Calculated properties

| Compound | Space group | Case | Theory | Remark | Surface energy [J/m^2] |
|---|---|---|---|---|---|
| (11-20)-oriented K3Na3Bi2 surface | P3m1 | 5.6 Å thick film | DFT (PBEsol) | - | 0.2 |
| (110)-oriented TaPt2Si3 surface | Pmc21 | 10.0 Å thick film | DFT (PBEsol) | - | 2.1 |
| (11-20)-oriented Sc2N surface | R-3m | 8.0 Å thick film | DFT (PBEsol) | - | 1.8 |
| (001)-oriented Ni5GeAs2 surface | Immm | 16.8 Å thick film | HISS | doubtful: it includes the strain energy of another functional's geometry | 1.3 |
| IrZn2Ge | P63/mmc | (0001) surface, 8.2 Å film | HISS | doubtful: it includes the strain energy of another functional's geometry | 1.2 |
| (110)-oriented Sr2Zn3 surface | Cmce | 7.4 Å thick film | DFT (PBEsol) | - | 0.7 |
| (11-20)-oriented Nb4W2Mo3 surface | P-3m1 | 4.5 Å thick film | DFT (PBEsol) | - | 2.9 |
| (110)-oriented Ga4SiO8 surface | C2/m | 8.5 Å thick film | MACE-MPA-0 (machine-learned potential) | - | 1.1 |
| (100)-oriented perovskite YGaO3 surface | - | 5.5 Å thick film | DFT (PBEsol) | - | 1.3 |
| (110)-oriented LaYNi2Ge4 surface | Amm2 | 5.9 Å thick film | MS-B86bl | doubtful: it includes the strain energy of another functional's geometry | 1.2 |
| (010)-oriented Pt3Ni2Al surface | Cmmm | 11.6 Å thick film | DFT (PBEsol) | - | 2.3 |
| (100)-oriented Y4AsTe3 surface | I4/mmm | 12.0 Å thick film | rev-vdW-DF2 | doubtful: it includes the strain energy of another functional's geometry | 0.6 |
| (110)-oriented MnFeAl2 surface | Cmcm | 12.2 Å thick film | DFT (r2SCAN) | doubtful: it includes the strain energy of another functional's geometry | 1.6 |
| (010)-oriented Sc3TeSe surface | P21/m | 7.8 Å thick film | hybrid DFT (HSE06) | doubtful: it includes the strain energy of another functional's geometry | 1.0 |
| (110)-oriented La4Ag3Cu surface | P4/mmm | 7.8 Å thick film | HSE03 | doubtful: it includes the strain energy of another functional's geometry | 0.8 |
| (11-20)-oriented InGa4PAs4 surface | R3m | 4.0 Å thick film | DFT (PBEsol) | - | 0.5 |